First-principles data

Within r²SCAN+SOC, Sr2Ru2NiIrAs4 [C222, No. 21] (-3.6% biaxial strain in the (010) plane, other dimensions held) is found to have a density of states N(E) averaged over approximately E_F ± 0.2 eV of 0.438 states/eV per atom, an E_strained − E_unstrained of 41.01 meV per atom and a mean in-plane stress (negative in compression) of -10.25 GPa.
Within r²SCAN+rVV10, Sr2IrPtIn4 [Amm2, No. 38] is found to have a density of states N(E) averaged over approximately E_F ± 0.2 eV of 0.411 states/eV per atom.
Within vdW-DF2, MgZn2WAs4 [I-42m] is found to have a density of states N(E) averaged over approximately E_F ± 0.2 eV of 0.174 states/eV per atom.
Within DFT (PBEsol), NbTiMoS6 [P3m1, No. 156] is found to have a density of states N(E) averaged over approximately E_F ± 0.2 eV of 0.447 states/eV per atom.